Simulation summary

Crystal; Space group; System; Functional; Remark; net spin moment [μB/atom]; lab value
cubic CaVO3; Pm-3m; -; AM05+U; -; 0.20; -
MnAg5Al; P4/mmm; -; PBEsol+SOC; -; 0.00; -
Ti6Fe2Co3Ir; I4mm; -4.5% biaxial strain in the (110) plane; DFT-PBEsol; -; 0.04; -
Magnéli phase V8O15; -; -; r2SCAN+D3(BJ); -; 0.43; -
MnAl6Sn2; P-62m; -; DFT-PBEsol; -; 0.05; -
In2Fe2STe3; P3m1; -; rev-vdW-DF2; -; 0.38; -
CuFeBi; P4/nmm; -; DFT-r2SCAN; -; 0.90; -
Co8Pt; I4/mmm; -; HLE17; -; 1.59; -
Rb2FeF5; P4/mmm; +1.5% axial strain in the [001] direction; DFT-HSE06; -; 0.00; -
Fe7Ni3; C2/m; -; HISS; -; 2.25; Fe0.7Ni0.3 (alloy): saturation moment per atom 2.272 μB (2 K, mean moment, mainly bcc with minor fcc before annealing)
Fe4Co2PdNi; P4mm; at 4 gigapascals; DFT-r2SCAN; -; 2.06; -
NiZrGeAs; P4/nmm; at 2 gigapascals; TASK; doubtful: differences from other cells or methods may come from unequal k-meshes, smearings or other settings; 0.09; -